DFT results

ωB97X-D3(BJ) run on gas-phase protonolysis TS for Ga(CH3)3 + HBr → Ga(CH3)2Br + CH4, singlet path finished: d(Ga–C) of the breaking bond = 2.09 Å, Mayer bond order (MBO) of the Ga–C bond being broken = 0.74, d(H–Br) of the breaking bond = 1.59 Å, Mayer bond order (MBO) of the H–Br bond being broken = 0.63, r(Ga–Br) for the bond being formed = 2.74 Å, MBO(Ga···Br) for the bond being formed = 0.32